Calculated properties

With LDA, we obtain for an isolated sheet of ordered GaTe0.5Se0.5 (uniaxial strain of +4.5% parallel to the shortest primitive vector) a lowest optical-branch frequency at the BZ center (negative for an imaginary mode) of 47.21 cm⁻¹.

Calculations on Ru2IrNi (space group P3m1) with PBE yield a lowest optical-branch frequency at the BZ center (negative for an imaginary mode) of 104.4 cm⁻¹.

With PET-MAD-S 1.6 (machine-learned potential), we obtain for NbSrO3 (space group Pm-3m) (under 20 GPa) a lowest optical-branch frequency at the BZ center (negative for an imaginary mode) of 130.9 cm⁻¹.

Calculations on K8SeO3 (space group Pm-3m) with MACE-MPA-0+D3(BJ) (machine-learned potential) yield a lowest optical-branch frequency at the BZ center (negative for an imaginary mode) of -43.43 cm⁻¹.